| formula | space group | case | functional | remark | result |
|---|---|---|---|---|---|
| Cs4RuO4 | I4/m | - | r2SCAN+D3(BJ) | not the ground state | magnetic moment per atom 0.2 μB/atom |
| AuCs3Ge4 | #59 | (100) surface, 14.2 Å thick layer | HSE | - | mean NN distance 2.919 Å; geometric slab thickness excluding atomic radii 13.22 Å; separation of the closest pair of atoms 2.535 Å |
| Ag2Cu3 | #123 | - | GGA-PBEsol | - | mean atomic volume 13 Å3/atom |
| Ba4I2PdSe | #10 | - | r²SCAN | - | density of electronic states g(E) within roughly 0.4 eV on either side of the Fermi level 0.685 states/eV per atom |
| AgAuNi2Sn4 | #12 | (010) surface, 6.1 Å thick layer | r²SCAN | - | E_surf 1.0 J/m² |
| GeSi2Sn | #166 | Sb substitutional on Si (next to 3 Ge and 1 Sn), sublattice concentration 1/16 | r2SCAN+rVV10 | - | density of electronic states g(E) within roughly 0.4 eV on either side of the Fermi level 0.160 states/eV per atom |
| Au8CuGe2 | #12 | (010) surface, 10.6 Å thick layer | HISS | - | computed energy gap 0.0 eV |
| cubic antiperovskite CFe3Zn | - | neutral Zn monovacancy, supercell size: 35 atoms | r²SCAN | - | average nearest-neighbor outward relaxation at the defect site 0.047 Å; maximum atomic displacement in the host lattice 0.118 Å |
| CsAlH2 | Cmcm | (100) surface, 11.9 Å film | r2SCAN+SOC | - | E_vac − E_CBM 1.4 eV |
| Ca3RhIn3Ge2 | - | (10-10) film, about 13 Å thick (on the ordered crystal's own axes), with Ba for the outermost Ca | r²SCAN | - | density of electronic states g(E) within roughly 0.2 eV on either side of the Fermi level 0.569 states/eV per atom |
| Cu | - | Co at a substitutional site, dopant: Co, 6.25% | r²SCAN | - | lattice parameter a 3.583 Å; doped-site bond distance d_avg, averaged over the 12 nearest neighbours 2.533 Å; per-atom volume change ΔV/V_0 0.301 % |
| MnFe2ZnN | P4/mmm | - | LDA | - | density of electronic states g(E) within roughly 0.4 eV on either side of the Fermi level 1.108 states/eV per atom; spin polarization near E_F -15.26 %; maximum spin magnetic moment on a single atom 2.337 μB |
| MoS6SnW | - | two-dimensional crystal | vdW-DF2 | - | E_vac − E_CBM 5.8 eV |
| Ge5Sn | #115 | Al substitutional on Ge (site 3 of 6), sublattice concentration 1/20 | PET-OMAD-S (machine-learned potential) | - | energy of substitution 0.2 eV |
| CrNbO6Sr2 | #12 | F substitutional on O (5-fold site), sublattice concentration 1/18 | r²SCAN | not the ground state | lattice parameter a 9.686 Å; b-axis lattice constant 5.572 Å; unit-cell edge length c 5.588 Å; doped-site bond distance d_avg, averaged over the 2 nearest neighbours 2.088 Å; per-atom volume change ΔV/V_0 0.668 % |
| AuMgY2 | #123 | (110) surface, 7.8 Å thick layer | r2SCAN+D3(BJ)-ATM | - | computed energy gap 0.0 eV |
| Zr2TiGeO8 | P1 | neutral Ge-on-Zr antisite (site 1 of 2), 36-atom cell | GGA-PBEsol | - | computed largest energy gap near the Fermi level 2.862 eV; computed energy gap between occupied and unoccupied states 2.862 eV |
| Al2GaInN5Sc | #20 | - | r²SCAN | doubtful | harmonic mean of the directional hole effective masses 2.025 m0 |
| inverse Heusler CoFe2Ge | - | Cd substitutional on Ge, sublattice concentration 1/8 | PET-OMat-S (machine-learned potential) | - | energy of substitution 2.0 eV |
| HfS8TiZr2 | #6 | two-dimensional crystal, number of layers: 2 | r2SCAN+D3(BJ) | - | E_vac − E_CBM 5.6 eV |
| Hf2V3Pt | R-3m | - | r²SCAN | - | density of electronic states g(E) within roughly 0.4 eV on either side of the Fermi level 0.794 states/eV per atom |
| OSe2 | #5 | - | HSE | - | computed energy gap 1.8 eV |
| Al2Ca3O6 | #139 | (101) surface, 10.8 Å thick layer | GGA-PBEsol | - | computed energy gap 2.7 eV |
| GeS2SiY4 | #119 | (100) surface, 5.6 Å thick layer | r2SCAN+SOC | - | density of electronic states g(E) within roughly 0.2 eV on either side of the Fermi level 0.051 states/eV per atom |